{"formula": "tetragonal IrZr2", "sg": "I4/mcm", "xc": "PBEsol", "electronic DOS in a window of about ±0.2 eV centered on the Fermi energy [states/eV per atom]": 1.183, "direction-averaged Drude plasma frequency [eV]": 3.582, "in-plane Drude plasma frequency [eV]": 3.510, "ħω_p,c [eV]": 3.721, "direction-averaged ρλ [10⁻¹⁶ Ω m²]": 11.47, "product of resistivity and electron mean free path in the ab plane [10⁻¹⁶ Ω m²]": 11.70}
{"formula": "hexagonal CN2Nb2V", "sg": "P-6m2", "xc": "PBEsol+SOC", "electronic DOS in a window of about ±0.2 eV centered on the Fermi energy [states/eV per atom]": 0.414}
{"formula": "tetragonal N4TiZr3", "sg": "P4/mmm", "xc": "r²SCAN", "electronic DOS in a window of about ±0.2 eV centered on the Fermi energy [states/eV per atom]": 0.363}
{"formula": "cubic Ag2GeLi", "sg": "Fm-3m", "xc": "LDA", "electronic DOS in a window of about ±0.2 eV centered on the Fermi energy [states/eV per atom]": 0.237, "Fermi-surface average of v_F [10⁵ m/s]": 10.58}
{"formula": "trigonal C3Nb2Ti", "sg": "P-3m1", "xc": "PBEsol", "electronic DOS in a window of about ±0.2 eV centered on the Fermi energy [states/eV per atom]": 0.326, "shear modulus (VRH average) [GPa]": 213.6, "Young's modulus E in the Hill approximation [GPa]": 518.4, "C11 [GPa]": 582.1, "C12 [GPa]": 148.2, "C13 [GPa]": 178.4}
{"formula": "tetragonal Ge4Sr", "sg": "I4/mmm", "xc": "PBE", "remark": "doubtful", "electronic DOS in a window of about ±0.2 eV centered on the Fermi energy [states/eV per atom]": 0.371}
{"formula": "L12 Al3Sc", "case": "+2.4% biaxial strain in the (111) plane", "xc": "r²SCAN", "electronic DOS in a window of about ±0.2 eV centered on the Fermi energy [states/eV per atom]": 0.324, "Fermi-surface average of v_F [10⁵ m/s]": 7.270, "direction-averaged Drude plasma frequency [eV]": 5.800, "in-plane Drude plasma frequency [eV]": 5.791, "ħω_p,c [eV]": 5.818, "direction-averaged ρλ [10⁻¹⁶ Ω m²]": 13.10}
{"formula": "W2N", "sg": "I41/amd", "xc": "revPBE", "electronic DOS in a window of about ±0.2 eV centered on the Fermi energy [states/eV per atom]": 0.569}
{"formula": "tetragonal AlRu2Ti", "sg": "P4/mmm", "xc": "r²SCAN", "electronic DOS in a window of about ±0.2 eV centered on the Fermi energy [states/eV per atom]": 0.592, "Fermi-surface average of v_F [10⁵ m/s]": 3.986}
{"formula": "ζ′-Au5Sn", "xc": "vdW-DF-cx", "electronic DOS in a window of about ±0.2 eV centered on the Fermi energy [states/eV per atom]": 0.270}
{"formula": "antiperovskite Sc3AlC", "sg": "Pm-3m", "xc": "PBEsol", "electronic DOS in a window of about ±0.2 eV centered on the Fermi energy [states/eV per atom]": 0.234, "shear modulus (VRH average) [GPa]": 87.76, "Young's modulus E in the Hill approximation [GPa]": 206.5, "C11 [GPa]": 234.2, "C12 [GPa]": 42.48, "C44 [GPa]": 82.74}
{"formula": "antiperovskite CMgNi3", "xc": "LDA", "electronic DOS in a window of about ±0.2 eV centered on the Fermi energy [states/eV per atom]": 0.871}